one NH₃ molecule on suspended monolayer h-BN containing an 16-atom pore of four rings fused as in pyrene, edged by 10 atoms each terminated with one H, the relaxed defect's two sides differ, and one is called the upper, at the transition state for passing through; r²SCAN+rVV10; height of its centre of mass above the sheet's mid-plane 0.02 Å; in-plane separation between the molecular center of mass (COM) and the center of the defect 0.88 angstrom; acute angle between the line from the molecule's N to the mean of its H and the sheet's normal 89 degrees; net Bader charge on the molecule 0.02 e; nearest N–H distance (N in the molecule, H in the sheet) 2.36 angstrom; r_min between molecular H and sheet H 2.32 angstrom